DFT results

formula	symmetry	theory	Ti3Pt4Bi4–Ti3Ni4Bi4 mixing energy (I-42m endmembers as reference) [meV atom⁻¹]
monoclinic Ti3Ni3PtBi4	Cm	HSE	9.139